We ran DFT-HSE06 on N4Nb3V (11-20) (P3m1) (6.2 Å film) and found that its ionization potential is 4.17 eV.
We ran MS1 on Be3CdSe3Te3Zn2 (P31m) and found that its mean electron effective mass is 0.17 electron masses.
When O6SrV2 (C2/m) is calculated with r2SCAN+D3(BJ), the formation energy is -2.80 eV per atom.
We ran DFT-PBEsol on BaGeIr (P213) (remark: without LO-TO splitting) and found that its highest zone-center phonon frequency is 243 cm⁻¹.
When tantalum incorporated on the hafnium sublattice in a sheet of BrHHfS (1 in 9) is calculated with LAK (remark: doubtful: it includes the strain energy of another functional's geometry), the substitution energy is 3.22 eV.
When Br3Cl3V2 (P-62m) is calculated with rev-vdW-DF2, the density of states within about 0.4 eV of the Fermi level is 0.619 states/eV per atom, the spin polarisation near the Fermi level is 82.78 % and the largest spin moment on one atom is 1.865 μB.
We ran DFT-r2SCAN on AlMoN3Zr (110) (I4mm) (4.3 Å film) and found that its surface energy is 1.32 J/m².
We ran PBEsol+DMFT on the (100) surface of Fe2Pt2Ni3 (C2/m) (4.1 Å film) and found that its largest lasting moment of a d shell in the paramagnet is 2.819 μB and its largest instantaneous moment of a d shell is 2.958 μB.